r²SCAN+U predicts that the (20-1) surface of monoclinic NiMn4O8 (C2/m) (terminated by a half layer of Ni over 2 O) has a filled surface-state level above Ev of 0.18 eV, an unoccupied surface-state depth (Ec − Ess) of 0.22 eV and an isotropic part of the surface stress tensor (positive for tension) of -0.2 N/m.

r2SCAN predicts that Ti migration by the interstitial mechanism in GaAs (F-43m) (zinc-blende, charge +2, unpaired electrons: 2) has a ΔEm for 3D migration of 1.32 eV.